Simulation summary

When K4CdCl6 (R-3c) is calculated with r2SCAN+rVV10, the K RMS displacement per axis at 298 K is 0.159 Å, the Cd RMS displacement per axis at 298 K is 0.122 Å and the Cl RMS displacement per axis at 298 K is 0.146 Å.